{"formula": "Pb3Se2Te", "sg": "No. 10", "case": "neutral Te monovacancy (V_Te), 24-atom host supercell", "xc": "evGW@r2SCAN", "calculated widest gap in the density of states around EF [eV]": 0.260, "calculated energy of the lowest unoccupied state relative to the highest occupied state [eV]": 0.225}
{"formula": "FeTa4Zn", "sg": "No. 124", "xc": "optPBE-vdW", "DOS within ~0.4 eV of EF [states/eV per atom]": 1.070}
{"formula": "Pb4Se3Te", "sg": "Imm2", "case": "(100) surface, 9.3 Å film", "xc": "GGA-PBEsol", "surface energy σ [J m-2]": 0.23}
{"formula": "Hg3MgTe6Zn2", "sg": "No. 156", "xc": "HSE", "calculated widest gap in the density of states around EF [eV]": 0.665, "calculated energy of the lowest unoccupied state relative to the highest occupied state [eV]": 0.665}
{"formula": "(110)-oriented AgHfMgZr surface", "sg": "No. 99", "case": "film thickness 6.7 Å", "xc": "mTASK", "DOS within ~0.2 eV of EF [states/eV per atom]": 0.649}
{"formula": "Ca3Ni7SiGe", "sg": "R3m", "xc": "MACE-MPA-0 (machine-learned potential)", "bulk modulus [GPa]": 86}
{"formula": "CuTiW", "case": "thin (100)-oriented layer, around 8 Å in thickness, indices relative to the ordered structure's axes, outermost Cu exchanged for Ag", "xc": "N12", "calculated band-gap energy [eV]": 0.00}
{"formula": "Al7As3P4", "sg": "No. 5", "case": "Sn on the P site (Sn_P) (site 2 of 2), substitution level 1/8", "xc": "GGA-PBEsol", "remark": "doubtful: it relaxed to a cell whose proportions differ from the given one's by over 8%", "total magnetization of the cell [μB]": 0.131, "max. atomic spin moment ms [μB]": 0.025}